DFT results

Calculations on BaAg2Sb2 [I4/mmm] with WC (remark: doubtful: it includes the strain energy of another functional's geometry) yield a formation energy of -0.48 eV per atom.